Crystal & System & Method & Remark & Substrate work function before coating [eV] \\
\hline
bare Al(111) & ordered monolayer of the carboxylic acid C12H24O3 (R-COOH → RCOO* + ½ H2, R = 11-hydroxyundecyl), 4.84 molecules per nm², 1 per cell & BEEF-vdW on rev-vdW-DF2 geometries & not checked against measurements & 4.32 \\
bare Ir(111) & ordered monolayer of the phosphonic acid C18H39O3P (R-PO(OH)2 → RPO3H* + ½ H2, R = octadecyl), 3.93 molecules per nm², 1 per cell & optB88-vdW on rev-vdW-DF2 geometries & not checked against measurements; noisy by about 0.05 eV & 5.77 \\
clean RuAl(110) surface & ordered monolayer of the thiol C6H5F9S (R-SH → RS* + ½ H2, R = 1H,1H,2H,2H-perfluorohexyl), 2.66 molecules per nm², 1 per cell & optB88-vdW on rev-vdW-DF2 geometries & not checked against measurements; r2SCAN+rVV10's magnetism here may be an artefact; noisy by about 0.05 eV & 4.91 \\